Calculated properties

DFT-PBEsol predicts that a (100)-oriented slab of Mo2SiGe (approx. thickness 10 Å, W instead of the outermost Mo) has an electron work function of 4.44 eV.

DFT-PBEsol predicts that a (10-10) slab of AlAg (space group No. 166) (t_film = 5.9 Å) has an electron work function of 4.36 eV.